Relaxed structures from a DFT study of the reaction Ni(CH2CHCH2)2* → Ni(CH2CHCH2)* + CH2CHCH2* on Si-terminated NiSi2(111) precovered with 7.8 Cl per nm²

They can include metastable forms and reference structures, such as a clean host or a free molecule. Learned potentials proposed many of the starting structures, and made any amorphous part.

A slab (Cl9Ni36Si72), relaxed in rev-vdW-DF2 with the first 54 atoms held:
117
Lattice="11.5344 0 0 -5.7672 9.9891 0 0 0 30" pbc="T T F"
Si 0 2.22 6
Si 3.845 2.22 6
Si 7.69 2.22 6
Si -1.922 5.55 6
Si 1.922 5.55 6
Si 5.767 5.55 6
Si -3.845 8.879 6
Si 0 8.879 6
Si 3.845 8.879 6
Ni 1.922 1.11 6.785
Ni 5.767 1.11 6.785
Ni 9.612 1.11 6.785
Ni 0 4.44 6.785
Ni 3.845 4.44 6.785
Ni 7.69 4.44 6.785
Ni -1.922 7.769 6.785
Ni 1.922 7.769 6.785
Ni 5.767 7.769 6.785
Si 0 0 7.57
Si 3.845 0 7.57
Si 7.69 0 7.57
Si -1.922 3.33 7.57
Si 1.922 3.33 7.57
Si 5.767 3.33 7.57
Si -3.845 6.659 7.57
Si 0 6.659 7.57
Si 3.845 6.659 7.57
Si 1.922 1.11 9.139
Si 5.767 1.11 9.139
Si 9.612 1.11 9.139
Si 0 4.44 9.139
Si 3.845 4.44 9.139
Si 7.69 4.44 9.139
Si -1.922 7.769 9.139
Si 1.922 7.769 9.139
Si 5.767 7.769 9.139
Ni 0 0 9.924
Ni 3.845 0 9.924
Ni 7.69 0 9.924
Ni -1.922 3.33 9.924
Ni 1.922 3.33 9.924
Ni 5.767 3.33 9.924
Ni -3.845 6.659 9.924
Ni 0 6.659 9.924
Ni 3.845 6.659 9.924
Si 0 2.22 10.709
Si 3.845 2.22 10.709
Si 7.69 2.22 10.709
Si -1.922 5.55 10.709
Si 1.922 5.55 10.709
Si 5.767 5.55 10.709
Si -3.845 8.879 10.709
Si 0 8.879 10.709
Si 3.845 8.879 10.709
Si -1.899 3.317 12.282
Si 1.945 3.309 12.292
Si 5.795 3.327 12.296
Si -3.821 6.644 12.278
Si 0.02 6.632 12.295
Si 3.865 6.631 12.307
Si -5.745 9.96 12.285
Si -1.894 9.967 12.292
Si 1.946 9.969 12.314
Ni 0.025 2.199 13.023
Ni 3.872 2.206 13.037
Ni -1.908 5.531 13.038
Ni 1.936 5.513 13.048
Ni 5.806 5.543 13.048
Ni 0.012 8.844 13.044
Ni -3.816 8.864 12.996
Ni 7.716 2.229 13.055
Ni 3.88 8.842 13.056
Si 1.947 1.083 13.828
Si 5.792 1.084 13.788
Si 9.645 1.083 13.804
Si 3.885 4.434 13.821
Si 1.943 7.737 13.827
Si 0 4.422 13.856
Si 7.714 4.442 13.917
Si -1.917 7.739 13.892
Si 5.816 7.747 13.91
Si 0.055 2.152 15.434
Si -3.799 8.872 15.376
Si 7.728 2.139 15.489
Si 3.877 2.171 15.497
Si -1.927 5.518 15.456
Si 1.947 5.487 15.534
Si 5.843 5.531 15.517
Si 0.005 8.795 15.522
Si 3.922 8.787 15.542
Ni 5.798 1.027 16.02
Ni 9.66 1.023 16.049
Ni 1.968 1.063 16.089
Ni 0.012 4.392 16.115
Ni 3.886 4.407 16.057
Ni 1.957 7.702 16.072
Ni 7.726 4.304 16.196
Ni -1.953 7.735 16.182
Ni 5.896 7.739 16.209
Si -1.796 3.183 16.873
Si 5.738 3.211 16.913
Si 1.953 9.915 16.909
Si 1.959 3.278 16.973
Si 0.006 6.62 16.992
Si 3.903 6.614 16.988
Si -5.714 9.987 17.015
Si -1.884 9.959 16.994
Si -3.787 7.281 17.601
Cl 7.96 5.22 18.309
Cl 4.173 0.18 19.031
Cl 11.257 0.419 19.029
Cl 5.632 3.166 18.983
Cl 1.974 3.359 19.043
Cl 1.965 9.973 18.979
Cl 0.041 6.596 19.067
Cl 3.899 6.617 19.061
Cl -3.902 8.002 19.548
